Calculated properties

Q: What does r²SCAN+rVV10 give for La5Sb2NSe in P4/mmm?
A: The main component V_zz of the EFG tensor at Sb is -0.39 ×10²¹ V/m², the η of the EFG at Sb is 0.00, the absolute value of the nuclear quadrupole coupling constant of antimony is 5.15 MHz, the max. NQR freq. (Sb) is 1.55 MHz, the main component V_zz of the EFG tensor at N is 6.06 ×10²¹ V/m² and the η of the EFG at N is 0.00.

Q: What does r2SCAN give for YCoGa in No. 62?
A: The main component V_zz of the EFG tensor at Y is 4.98 ×10²¹ V/m², the η of the EFG at Y is 0.72, the main component V_zz of the EFG tensor at Co is 2.58 ×10²¹ V/m², the η of the EFG at Co is 0.60, the absolute value of the nuclear quadrupole coupling constant of cobalt is 26.2 MHz and the max. NQR freq. (Co) is 5.40 MHz.

Q: What does r²SCAN+U give for AgMn₂Cl₆ in No. 162?
A: The main component V_zz of the EFG tensor at Ag is -1.79 ×10²¹ V/m², the η of the EFG at Ag is 0.00, the main component V_zz of the EFG tensor at Mn is 0.24 ×10²¹ V/m², the η of the EFG at Mn is 0.00, the absolute value of the nuclear quadrupole coupling constant of manganese is 1.88 MHz and the max. NQR freq. (Mn) is 0.565 MHz.

Task: estimate the r2SCAN result for PbCd₂ZnF₈ in No. 10.
Answer: main component V_zz of the EFG tensor at Pb 17.5 ×10²¹ V/m², η of the EFG at Pb 0.13, main component V_zz of the EFG tensor at Cd 5.71 ×10²¹ V/m², η of the EFG at Cd 0.14, main component V_zz of the EFG tensor at Zn 1.44 ×10²¹ V/m² and η of the EFG at Zn 0.53

Task: estimate the r2SCAN result for SrCuGaAl in R3m.
Answer: main component V_zz of the EFG tensor at Al 2.33 ×10²¹ V/m², η of the EFG at Al 0.00, absolute value of the nuclear quadrupole coupling constant of aluminum 8.25 MHz and max. NQR freq. (Al) 2.47 MHz

Task: estimate the r2SCAN result for CaNbO₃ in No. 161.
Answer: main component V_zz of the EFG tensor at Ca 2.99 ×10²¹ V/m², η of the EFG at Ca 0.00, absolute value of the nuclear quadrupole coupling constant of calcium 2.95 MHz, max. NQR freq. (Ca) 0.633 MHz, main component V_zz of the EFG tensor at Nb 0.70 ×10²¹ V/m² and η of the EFG at Nb 0.00

Task: estimate the r2SCAN result for Ti₃IrGa₂ in No. 123.
Answer: main component V_zz of the EFG tensor at Ga -0.24 ×10²¹ V/m², η of the EFG at Ga 0.00, absolute value of the nuclear quadrupole coupling constant of gallium 0.999 MHz and max. NQR freq. (Ga) 0.500 MHz

Task: estimate the r2SCAN result for Pd₁₄GaTe in No. 38.
Answer: main component V_zz of the EFG tensor at Ga 5.69 ×10²¹ V/m², η of the EFG at Ga 0.86, absolute value of the nuclear quadrupole coupling constant of gallium 23.5 MHz, max. NQR freq. (Ga) 13.2 MHz, main component V_zz of the EFG tensor at Te -6.79 ×10²¹ V/m² and η of the EFG at Te 0.83

Task: estimate the r2SCAN result for LaMgGe2 in I41/amd.
Answer: main component V_zz of the EFG tensor at La 0.17 ×10²¹ V/m², η of the EFG at La 0.39, absolute value of the nuclear quadrupole coupling constant of lanthanum 0.824 MHz, max. NQR freq. (La) 0.174 MHz, main component V_zz of the EFG tensor at Mg 0.24 ×10²¹ V/m² and η of the EFG at Mg 0.76

Q: What does r2SCAN give for CsK₂NbO₄ in No. 121?
A: The main component V_zz of the EFG tensor at O is 0.91 ×10²¹ V/m², the η of the EFG at O is 0.32, the absolute value of the nuclear quadrupole coupling constant of oxygen is 0.563 MHz and the max. NQR freq. (O) is 0.166 MHz.

Q: What does r2SCAN give for La₃GaSn₆ in No. 65?
A: The main component V_zz of the EFG tensor at Ga is 5.51 ×10²¹ V/m², the η of the EFG at Ga is 0.06, the absolute value of the nuclear quadrupole coupling constant of gallium is 22.8 MHz and the max. NQR freq. (Ga) is 11.4 MHz.

Q: What does r2SCAN give for Ru₂PdGa₃ in No. 65?
A: The main component V_zz of the EFG tensor at Ru is -1.00 ×10²¹ V/m², the η of the EFG at Ru is 0.19, the absolute value of the nuclear quadrupole coupling constant of ruthenium is 11.1 MHz, the max. NQR freq. (Ru) is 3.30 MHz, the main component V_zz of the EFG tensor at Pd is 5.41 ×10²¹ V/m² and the η of the EFG at Pd is 0.35.

Task: estimate the r2SCAN result for Ti6InSb in Pm-3.
Answer: main component V_zz of the EFG tensor at Ti 1.63 ×10²¹ V/m², η of the EFG at Ti 0.19, absolute value of the nuclear quadrupole coupling constant of titanium 9.75 MHz, max. NQR freq. (Ti) 2.08 MHz, main component V_zz of the EFG tensor at In 0.00 ×10²¹ V/m² and main component V_zz of the EFG tensor at Sb 0.00 ×10²¹ V/m²

Task: estimate the r2SCAN result for LaRu₃B₂ in No. 191.
Answer: main component V_zz of the EFG tensor at La 36.9 ×10²¹ V/m², η of the EFG at La 0.00, absolute value of the nuclear quadrupole coupling constant of lanthanum 184 MHz, max. NQR freq. (La) 39.4 MHz, main component V_zz of the EFG tensor at Ru 7.69 ×10²¹ V/m² and η of the EFG at Ru 0.77

Task: estimate the r²SCAN+rVV10 result for Ba₂Au₄SnBi₃ in No. 115.
Answer: main component V_zz of the EFG tensor at Ba -1.18 ×10²¹ V/m², η of the EFG at Ba 0.32, absolute value of the nuclear quadrupole coupling constant of barium 6.75 MHz, max. NQR freq. (Ba) 3.43 MHz, main component V_zz of the EFG tensor at Sn -14.2 ×10²¹ V/m² and η of the EFG at Sn 0.00

Task: estimate the r2SCAN result for Sr₂BiRhO₆ in No. 12.
Answer: main component V_zz of the EFG tensor at Sr -5.27 ×10²¹ V/m², η of the EFG at Sr 0.61, absolute value of the nuclear quadrupole coupling constant of strontium 38.9 MHz, max. NQR freq. (Sr) 6.28 MHz, main component V_zz of the EFG tensor at Bi -1.08 ×10²¹ V/m² and η of the EFG at Bi 0.79